DFT results

| compound | symmetry | case | functional | remark | result |
|---|---|---|---|---|---|
| Cs₂ErInBr₆ | C2/c | - | HSE06 | 4f levels left out | calculated direct band gap 4.31 eV; calculated SOC-corrected band gap 4.10 eV |
| La₂CuScS₅ | Pnma | NM calculation | r2SCAN+rVV10 | - | heat of formation -2.06 eV/atom |
| Mn2WF7 | C2 | - | r2SCAN+U | - | calculated density 5.23 g cm⁻³; E_hull (compound itself excluded from the hull) 53 meV per atom |
| ZrFeSb | F4̄3m | j: 0.41, double counting: fixed, bands: r2scan, kelvin: 600 | r2SCAN+DMFT at 600 K with J = 0.41 eV and a fixed double counting, paramagnetic | - | DMFT bandgap Eg in the PM phase 0.0 eV; maximum persistent local magnetic moment along one axis in the paramagnetic state (DMFT) 0.70 Bohr magnetons; largest instantaneous local magnetic moment along one axis from DMFT 1.66 Bohr magnetons |
| (111)-oriented Fe₈NiRh₇ surface | Pm3̄m | - | r2SCAN | - | surface energy σ 2.32 J m⁻² |
| (NO₂)Zr₂(PO₄)F₆ | I4₁md | - | r2SCAN | - | net spin moment 0.00 μ_B/atom |
| Lu4Co4Tl3Ga | Pmm2 | double counting: fixed, kelvin: 600 | PBEsol+DMFT at 600 K with a fixed double counting | - | proportion of states on the magnetic ions at the poorer edge of the DMFT band gap, defined as 0 if the gap is absent or set by a broad band 0.00 % |
| FeRh3Bi8 | Cm | - | r2SCAN+rVV10 | - | heat of formation -0.10 eV/atom |